Calculated properties

1. freestanding ZrO2 membrane with (101) faces and 6 cation layers, derived from the tetragonal P42/nmc polymorph, indexed on a 3.6 × 3.6 × 5.2 Å cell, bare, doped with 2 Sc for Zr and 1 O vacancy per 45 Å² cell, dopants in the middle layers: r²SCAN+rVV10 (remark: not checked against measurements; the doped film is only metastable) effective coordination number averaged over Sc sites 6.5, average nearest-neighbor bond length of Sc 2.193 Å, average q_Bader(Sc) 2.14 e, min. Sc–Sc pair distance 3.57 Å, min. V_O–Sc spacing 4.21 Å, mean bond-vector change far from the dopant atoms 0.14 Å